Simulation summary

| Compound | Symmetry | Case | Theory | Remark | Result |
|---|---|---|---|---|---|
| bilayer PtSe₂ in the antiparallel AbC CbA configuration | - | stacking notation starts at the bottom, capitals mark anions | optB86b-vdW | not checked against measurements; sensitive to the choice of valence shells | total energy minus that of the AbC AcB-stacked structure 129.18 meV per unit cell; d_int (distance between the layers' facing atomic planes) 3.741 angstrom |
| M-phase (P21/c) ZrO₂ (011) film with 8 layers of metal ions and vacuum on both sides | - | 2 O per face in a 38 Å² surface unit cell, each replaced with 2 F | one-shot HSE06 on r2SCAN+rVV10 orbitals and geometries | not checked against measurements; the k-mesh can miss a band edge | EA (bulk band edge, mean of both faces) 4.99 eV |
| bond scission of adsorbed CH₃NCH that gives CH₃N* and CH* on Si-terminated C54-type TiSi₂(111) | - | - | harmonic transition-state theory on rev-vdW-DF2 | this method missed its lab check on barriers; the surface itself rearranges | log10 of the forward rate coefficient in s⁻¹ at 200 °C 4.9; log10 of the forward rate coefficient in s⁻¹ at 300 °C 6.5; log10 of the forward rate coefficient in s⁻¹ at 400 °C 7.6; base-10 logarithm of the per-site reverse rate constant in s⁻¹ at 300 °C and unit coverages 2.1 |
| the gas-phase reaction Si(NH2)(NMe2)3 → Si(NH2)(NMe2)2 + NMe2 | - | - | a collision-limit estimate on r2SCAN-D4//PBE0-D3(BJ) | not checked against measurements | upper bound on log10(k∞/s⁻¹) at 200 °C -20.1; upper bound on log10(k∞/s⁻¹) at 300 °C -13.0; upper bound on log10(k∞/s⁻¹) at 400 °C -8.0 |
| clean GaP(110) | - | reaction Zn (adatom) + Ga (top layer) → Zn (top layer) + Ga (adatom) (an adatom's exchange into the top layer), 1.25 nm² cell | ωB97M-V//r2SCAN+rVV10 | not checked against measurements | activation barrier 1.34 eV; ΔE‡_rev (referenced to an intermediate) 1.35 eV |
| alpha-quartz silica | - | complex of an O vacancy and Ge incorporated on the Si sublattice, in the q = 0 charge state | r2SCAN meta-GGA | such values missed their lab check | initial-state O 1s core-level binding energy shift relative to the pristine crystal for an atom 3.3 Å from the defect center 0.10 eV; initial-state O 1s core-level binding energy shift relative to the pristine crystal for an atom 3.4 Å from the defect center -0.07 eV; initial-state O 1s core-level binding energy shift relative to the pristine crystal for an atom 3.5 Å from the defect center 0.04 eV; initial-state O 1s core-level binding energy shift relative to the pristine crystal for an atom 3.7 Å from the defect center 0.06 eV |
| a single Cu adatom on Cu(111) with W in a quarter of its top layer | - | - | transition-state theory on PBEsol | not checked against measurements; the added element's arrangement is assumed; only a scale, as the barrier is under 3 kT | single-path hopping rate in the most favourable direction at 100 °C 1.2e+11 s⁻¹; single-path hopping rate in the most favourable direction at 250 °C 2.6e+11 s⁻¹; single-path hopping rate in the most favourable direction at 400 °C 4.2e+11 s⁻¹ |
| hexagonal germanium dioxide | - | interstitial H atom, charge 0, spin 1/2, about C1 symmetry, nucleus: O with 2 Ge at 1.74 to 1.82 Å, 1.82 Å from the atom with the most spin | r2SCAN on HSE06 geometries | this charge is never the stable one; in a test radical the isotropic part was over 25% off the all-electron value | ¹⁷O isotropic hyperfine coupling constant -79.7 MHz; oxygen-17 anisotropic hyperfine constant b, defined by A∥ = a + 2b -27.8 MHz |
| gas-phase dissociative electron attachment e⁻ + SiMe2(SiH3) → SiMe(SiH3) + CH3⁻ | - | - | CCSD(T)//ωB97X-D3(BJ) | not checked against measurements | Eth (thermochemical, 0 K) 2.75 eV |
| β-silicon nitride | - | native N interstitial, charge -2, spin 1/2, about C1 symmetry, nucleus: N with 3 Si at 1.70 to 1.86 Å, 2.07 Å from the atom with the most spin | PBEsol on HSE06 geometries | this charge is never the stable one | isotropic hyperfine parameter A_iso of ¹⁴N 9.09 MHz; dipolar hyperfine coupling T of ¹⁴N (A∥ = A_iso + 2T) 18.1 MHz; ¹⁴N quadrupole coupling constant e²qQ/h 0.45 MHz; N↑ − N↓ in the atom's Voronoi cell 0.339 electrons |
| H-decorated O vacancy near the interface of amorphous HfO₂ on amorphous SiO₂ | - | 1.2 Å from interface 1 on the amorphous HfO₂ side | TASK | one site in one model; a metastable level in HSE06; the glass itself may hold the carrier; the passivant doesn't stay bonded at the defect; the same calculation in HSE06 missed its lab check | (+2/+1) charge transition level above the VBM of amorphous HfO₂ 0.85 eV |
| InGaZnO₄ in the amorphous state | - | O atom (bonded to 1 In, 1 Ga and 1 Zn; 3.14 Å from the defect) at interstitial H (charge +1; as a hydroxyl; nearest metals Ga at 2.3 Å, In at 2.7 Å, In at 2.8 Å, Ga at 2.8 Å and In at 3.0 Å) | r2SCAN meta-GGA | such values missed their lab check; a learned potential made the glass | nuclear quadrupole coupling constant C_Q of ¹⁷O 4.43 MHz; quadrupole asymmetry parameter η 0.56 |
| Hf₀.₅Zr₀.₅O₂, o-phase, Pbca, antipolar | - | lattice-matched to the polar phase's (001) plane under -1% biaxial strain, own minimum-energy orientation, cation disorder from a single Hf₁₆Zr₁₆O₆₄ SQS | r2SCAN+rVV10 | not checked against measurements | min(apc, bpc, cpc) 4.989 angstrom; middle pseudocubic lattice parameter 5.088 angstrom; longest pseudocubic lattice parameter 5.198 angstrom |
| gaseous TiF4(NCMe) | - | name: (acetonitrile)tetrafluorotitanium | ωB97M-V//ωB97X-D3(BJ) | - | Ti 3d character of the added electron's orbital in the dissociated anion 73 %; F 2p character of the added electron's orbital in the dissociated anion 14 %; contribution from outside the free atoms' occupied shells to the added electron's orbital in the fragmented anion 10 %; r_rms of the excess-electron orbital (fragmented anion) 1.1 angstrom |
| alumina (Al₂O₃) | R3̄c | corundum crystal structure, unconfined compression parallel to [0001], other σij = 0 | r2SCAN meta-GGA | - | lowest vibrational frequency of a small supercell strained 20% in compression (rigid translations removed, imaginary shown as negative) 7.06 THz; lowest vibrational frequency of a small supercell strained 22% in compression (rigid translations removed, imaginary shown as negative) 6.43 THz |
| (Sc, H) co-doped anatase TiO₂ (2 Sc_Ti + 2 H_i in 8 f.u.) | - | most stable of the configurations tested, unstressed P1̄ structure, axes as in ideal anatase with a ≤ b | DFT (PBEsol) | not checked against measurements | lattice constant a 3.816 angstrom; b 3.820 angstrom; c 9.812 angstrom; volume per f.u. 35.75 Å^3; maximum deviation of the cell angles from 90° 1.0 ° |